Calculated properties

Within r2SCAN+U, Na7Fe3O10 in C2/m is found to have a calculated density of 3.75 g/cm³.
NaMoReO6 in P4/nmm was studied in GGA-PBE, where its calculated density equals 5.90 g/cm³, its E_hull (compound itself excluded from the hull) equals 33 meV atom⁻¹, its E_coh per atom equals 5.63 eV atom⁻¹ and its Fermi-level density of states equals 0.25 per eV per atom.
Experimentally, KSbF6 (cubic, Ia-3) has a density of 3.457 g/cm³. Within r²SCAN, KSbF6 in P-31c is found to have a calculated density of 3.07 g/cm³, an E_hull (compound itself excluded from the hull) of 16 meV atom⁻¹ and an E_coh per atom of 3.84 eV atom⁻¹.
Within r²SCAN, SbTeY in Pnma is found to have a calculated density of 6.56 g/cm³, an E_hull (compound itself excluded from the hull) of 38 meV atom⁻¹ and an E_coh per atom of 4.23 eV atom⁻¹.
Within r2SCAN+rVV10, AuBrCl2Cs in I4/mcm is found to have a calculated density of 5.24 g/cm³, an E_hull (compound itself excluded from the hull) of -1 meV atom⁻¹, an E_coh per atom of 2.96 eV atom⁻¹ and a Fermi-level density of states of 0.07 per eV per atom.
OsPTi in P4/nmm was studied in r2SCAN+rVV10, where its calculated density equals 10.28 g/cm³, its E_hull (compound itself excluded from the hull) equals 234 meV atom⁻¹, its E_coh per atom equals 6.39 eV atom⁻¹ and its Fermi-level density of states equals 0.63 per eV per atom.
O6RuSr2Ti in P4/mbm was studied in r²SCAN, where its calculated density equals 5.82 g/cm³, its E_hull (compound itself excluded from the hull) equals -2 meV atom⁻¹, its E_coh per atom equals 5.92 eV atom⁻¹ and its Fermi-level density of states equals 0.13 per eV per atom.
When GeMn2O4 (Pnma) is measured, the density is 4.79 g/cm³ (α, olivine type, X-ray density). Within r2SCAN+U, olivine GeMn2O4 is found to have a calculated density of 4.78 g/cm³ and an E_hull (compound itself excluded from the hull) of -23 meV atom⁻¹.
Ge2Pd2Sr in I4/mmm was studied in r²SCAN, where its calculated density equals 7.44 g/cm³, its E_coh per atom equals 4.28 eV atom⁻¹ and its Fermi-level density of states equals 0.533 per eV per atom.
CrS3 in Pnnm was studied in r²SCAN, where its calculated density equals 3.37 g/cm³ and its E_coh per atom equals 3.70 eV atom⁻¹.
Sr2CrReO6 in Fm-3m was studied in r²SCAN, where its calculated density equals 7.11 g/cm³, its E_hull (compound itself excluded from the hull) equals -43 meV atom⁻¹, its E_coh per atom equals 5.77 eV atom⁻¹ and its Fermi-level density of states equals 0.26 per eV per atom.
Si2O3F2 in Fdd2 was studied in r²SCAN, where its calculated density equals 2.25 g/cm³, its E_hull (compound itself excluded from the hull) equals 11 meV atom⁻¹ and its E_coh per atom equals 5.92 eV atom⁻¹.
Experiment gives O4RbRe (I41/a) a density of 4.99 g/cm³ (H0_4). Within r²SCAN, scheelite-type O4RbRe is found to have a calculated density of 4.95 g/cm³, an E_hull (compound itself excluded from the hull) of -184 meV atom⁻¹ and an E_coh per atom of 5.33 eV atom⁻¹.
Within r²SCAN, Ba2Cs7Ni in C2/m (ISPIN = 1) is found to have a calculated density of 2.20 g/cm³, an E_coh per atom of 1.28 eV atom⁻¹ and a Fermi-level density of states of 1.173 per eV per atom.
Within GGA-PBE, LaHfTaO6 in P312 is found to have a calculated density of 7.51 g/cm³, an E_hull (compound itself excluded from the hull) of 28 meV atom⁻¹ and an E_coh per atom of 7.45 eV atom⁻¹.
Within r²SCAN, K2OsNbO6 in Fm-3m is found to have a calculated density of 6.20 g/cm³, an E_hull (compound itself excluded from the hull) of -2 meV atom⁻¹ and an E_coh per atom of 5.46 eV atom⁻¹.